Calculated properties

compound; space group; system; method; remark; result
Si; -; C_Si–C_i, charge 0, D2d symmetry, atom: one of the defect's two C, with 1 C and 2 Si as neighbours; DFT-r2SCAN; the ground state's spin is unsure; "largest principal self-force constant with all other atoms frozen 33.4 eV/Å²; second-largest eigenvalue of the single-atom Hessian (all other atoms frozen) 20.3 eV/Å²; on-site force constant along the softest direction (all other atoms fixed) 5.41 eV/Å²"
4H-SiC; P63mc; Al on Si's site next to interstitial H, 4H polytype, charge 0, Cs symmetry, atom: the defect's H, with 1 C and 1 Al as neighbours; DFT-r2SCAN; -; "largest principal self-force constant with all other atoms frozen 30.8 eV/Å²; second-largest eigenvalue of the single-atom Hessian (all other atoms frozen) 5.78 eV/Å²; on-site force constant along the softest direction (all other atoms fixed) 1.49 eV/Å²; decrease in harmonic zero-point energy on replacing hydrogen with deuterium 84 meV"
monoclinic HfO2; P21/c; Lu on Hf's site next to Si on Hf's site, charge -1, C1 symmetry, atom: the defect's Si, with 4 O as neighbours; DFT-r2SCAN; -; "largest principal self-force constant with all other atoms frozen 40.5 eV/Å²; second-largest eigenvalue of the single-atom Hessian (all other atoms frozen) 37.3 eV/Å²; on-site force constant along the softest direction (all other atoms fixed) 29.0 eV/Å²"
α-Al2O3; R-3c; C on O's site next to C on O's site, charge +2, C1 symmetry, atom: one of the defect's two C, with 1 C and 3 Al as neighbours; DFT-r2SCAN; -; "largest principal self-force constant with all other atoms frozen 77.2 eV/Å²; second-largest eigenvalue of the single-atom Hessian (all other atoms frozen) 19.9 eV/Å²; on-site force constant along the softest direction (all other atoms fixed) 12.5 eV/Å²"
α-quartz SiO2; -; B_Si–N_O, charge +1, C1 symmetry, atom: the defect's B, with 2 O and 1 N as neighbours; DFT-r2SCAN; -; "largest principal self-force constant with all other atoms frozen 64.8 eV/Å²; second-largest eigenvalue of the single-atom Hessian (all other atoms frozen) 37.9 eV/Å²; on-site force constant along the softest direction (all other atoms fixed) 15.1 eV/Å²"
monoclinic ZrO2; P21/c; Mg on Zr's site next to interstitial H, charge -1, C1 symmetry, atom: the defect's H, with 1 O, 1 Mg and 1 Zr as neighbours; DFT-r2SCAN; -; "largest principal self-force constant with all other atoms frozen 36.8 eV/Å²; second-largest eigenvalue of the single-atom Hessian (all other atoms frozen) 4.51 eV/Å²; on-site force constant along the softest direction (all other atoms fixed) 1.89 eV/Å²; decrease in harmonic zero-point energy on replacing hydrogen with deuterium 88 meV"
GaN; -; O_N–V_Ga, charge -2, Cs symmetry, atom: the defect's O, with 3 Ga as neighbours; DFT-r2SCAN; -; "largest principal self-force constant with all other atoms frozen 20.1 eV/Å²; second-largest eigenvalue of the single-atom Hessian (all other atoms frozen) 18.8 eV/Å²; on-site force constant along the softest direction (all other atoms fixed) 5.71 eV/Å²"